Formula	Symmetry	Case	Functional	Result
InTaTiC	P-3m1	-	r²SCAN	reflectance at a wavelength of 450 nm 45 %; reflectance at a wavelength of 550 nm 49 %; reflectance at a wavelength of 633 nm 48 %; reflectance at a wavelength of 650 nm 49 %
AlIn2SbSe6	C2/c	-	r²SCAN+rVV10	nearest-neighbour Al–Se distance 2.38 Å; nearest-neighbour In–Se distance 2.52 Å; nearest-neighbour Sb–Se distance 2.70 Å
Cu6Zn3As4S12	P1	-	r²SCAN shifted to the HSE06 gap	calculated onset–gap separation (E_onset − E_gap) 0.04 eV; direct absorption onset at α = 10 μm⁻¹ 2.03 eV; 589 nm absorption coefficient due to k-conserving transitions 9.5 per μm; ideal solar conversion efficiency of a 0.5 micron thick PV cell without phonon-assisted absorption 27.1 %
La6NiRu2	C2/m	-	r²SCAN	ruthenium 4d occupation number per atom 7.4; EF-referenced center of mass of the occupied Ru 4d partial DOS -2.10 eV
Al3RhV12	Pmmm	-	r²SCAN	B 169 GPa
AlTiZrHf	I-4m2	-	r²SCAN	mean atomic volume 19.5 Å³/atom
IrCsS2	R-3m	-	HSE	calculated band gap 2.25 eV
MnAg3S4	I-42m	-	r²SCAN	net magnetization 0.25 μ_B/atom
Au4Ag2Ca	I4/mmm	-	r²SCAN	Fermi-level DOS including spin-orbit effects 0.35 per eV per atom
MoNb5Sb2	P-4m2	-	r²SCAN	bulk modulus 190 GPa
Y2MgIr2	Immm	-	r²SCAN	ρλ along the worst axis 27.8 ×10⁻¹⁶ Ω m²
AlInSrF6	P312	-	r²SCAN+SOC	spin splitting of the valence band 2 meV; spin splitting of the conduction band 5 meV; spin-splitting strength α in the conduction band 0.12 eV Å
C26H22CuN8O12	P-1	-	r²SCAN+rVV10	effective valence band density of states (300 K) 5.7e+20 per cm³; valence-band separation Ev1 − Ev2 within the VBM spin channel 0.10 eV; E_VBM − E_VBM(opposite spin) 0.14 eV
AlGaP2S8	P222	-	r²SCAN+rVV10	gallium 4s occupation number per atom 0.9; normalized first moment of the occupied Ga 4s projected density of states about the VBM -7.36 eV; gallium 4p occupation number per atom 1.6; aluminum 3p occupation number per atom 1.6; phosphorus 3p occupation number per atom 2.8; sulfur 3p occupation number per atom 4.5
Zn3Pt4CaSr2	P-4m2	-	r²SCAN	EFG tensor eigenvalue Vzz for Sr -1.22 ×10²¹ V/m²; electric field gradient asymmetry η at the strontium nucleus 0.66; abs(CQ) for Sr 8.99 MHz; highest pure quadrupole resonance frequency of strontium 1.44 MHz; EFG tensor eigenvalue Vzz for Ca 1.93 ×10²¹ V/m²; electric field gradient asymmetry η at the calcium nucleus 0.00
Li2HgSI2	Cmc21	-	r²SCAN+rVV10	E above hull 0.0 meV per atom; cohesive energy 2.66 eV atom⁻¹; crystal density 4.72 g/cm^3; formation energy with SOC -0.988 eV atom⁻¹
Ir5RuNb6	C2/m	-	r²SCAN	intraband plasma frequency 6.73 eV; root mean square (RMS) electron velocity on the Fermi surface 5.89 ×10⁵ m/s; ρ·λ 6.77 ×10⁻¹⁶ Ω m²; lowest free-carrier plasma energy 6.57 eV; plasma frequency along the direction where it is highest 6.83 eV; resistivity scaling figure of merit ρλ for the best axis 6.55 ×10⁻¹⁶ Ω m²
ReAcCaO6	P312	-	r²SCAN	formation energy -2.71 eV atom⁻¹
BaY2S4	Pnma	-	r²SCAN+rVV10	EFG tensor eigenvalue Vzz for Ba 3.53 ×10²¹ V/m²; electric field gradient asymmetry η at the barium nucleus 0.79; abs(CQ) for Ba 20.1 MHz; highest pure quadrupole resonance frequency of barium 11.0 MHz
rutile-type RhO2	-	-	r²SCAN	net magnetization 0.24 μ_B/atom
Sn3Ca5	I4/mcm	-	r²SCAN	mean atomic volume 30.7 Å³/atom
LaNiSi	P63/mmc	-	r²SCAN	silicon 3p occupation number per atom 3.1; EF-referenced center of mass of the occupied Si 3p partial DOS -2.36 eV
Mg2Ir2Sn	C2/c	119Sn Mössbauer spectrum	r²SCAN	Sn isomer shift δ (vs. CaSnO3 or SnO2) 1.72 mm/s; quadrupole splitting (QS) at the Sn site 2.03 mm/s; EFG tensor eigenvalue Vzz for Sn -24.2 ×10²¹ V/m²; electric field gradient asymmetry η at the tin nucleus 0.30
Os2BaP2	I4/mmm	-	HSE	calculated Eg^SOC 0.00 eV